First-principles data

Bi$_2$CdFr$_4$ (R-3m, #166) / r2SCAN+rVV10 / mean net atomic charge of Fr from Bader analysis 0.67 e / mean net atomic charge of Cd from Bader analysis -0.17 e / mean net atomic charge of Bi from Bader analysis -1.25 e